Simulation summary

Q: What does r2SCAN+D3(BJ) give for TiPtSTe3 (Pm)?
A: The shortest distance from Ti to its first shell of neighbours is 2.387 Å and the longest distance from Ti to its first shell of neighbours is 2.853 Å.

Q: What does PBEsol give for Cs2TiF4Cl2 (C2/m)?
A: The shortest distance from Ti to its first shell of neighbours is 1.855 Å and the longest distance from Ti to its first shell of neighbours is 1.855 Å.

Q: What does r2SCAN give for KLaTi2O6 (potassium lanthanum titanium oxide) (C2/m)?
A: The shortest distance from Ti to its first shell of neighbours is 1.743 Å and the longest distance from Ti to its first shell of neighbours is 1.966 Å.